DFT results

Calculations on Sr2Y2O2S3 [C2/m] (on the lattice of Sr2Bi2O2S3) with DFT-HSE06 yield a calculated Eg (direct) of 3.481 eV.